crystal & space group & theory & remark & result \\
\hline
CaAs$_{2}$O$_{6}$ & C2/m, no. 12 & GGA-PBEsol & - & mean electron effective mass 0.51 electron masses \\
CrPb$_{2}$ & P6$_{4}$22, no. 181 & LAK & - & net magnetic moment 1.39 μB per atom \\
ordered ZnS$_{0.8}$Te$_{0.2}$ & I$\bar{4}$, no. 82 & r²SCAN & - & lattice constant a 8.743 Å; lattice constant c 5.533 Å; density 4.576 g/cm³; mean distance to the nearest neighbour 2.366 Å \\
La$_{2}$Ni$_{3}$Ge & R$\bar{3}$m, no. 166 & rSCAN & doubtful: it includes the strain energy of another functional's geometry & formation energy -0.39 eV per atom \\
TiZnAl & P$\bar{6}$m2, no. 187 & SevenNet-l3i5 (machine-learned potential) & - & bulk modulus 127 GPa \\
Ca$_{2}$PtP & Amm2, no. 38 & GGA-PBEsol & - & volume 22.4 Å³ per atom \\
MnNiCu$_{2}$ & I4/mmm, no. 139 & GGA-PBEsol & - & lowest optical phonon at the zone centre (negative if imaginary) 182.8 cm⁻¹ \\
CrP$_{4}$ & Immm, no. 71 & vdW-DF-cx & - & density of states within about 0.4 eV of the Fermi level 0.499 states/eV per atom; spin polarisation near the Fermi level 3.77 %; largest spin moment on one atom 1.619 μB \\